Simulation summary

Cu5 cluster on a (0001)-oriented α-Al₂O₃ substrate fluorinated to a surface density of 15.3 bridging F/nm², energetically preferred flat adsorption geometry by r²SCAN+rVV10 (remark: the program warned about an electronic state) => closest Cu···Cu contact within the cluster 2.29 Å, shortest adsorbate–F(surface) distance 2.86 Å, Q_Bader of the cluster 0.10 e, cluster net spin magnetic moment from Hirshfeld analysis 0.8 Bohr magnetons, metal–support adhesion energy of the whole cluster, with the free cluster held in its adsorbed shape (positive if bound) 0.49 eV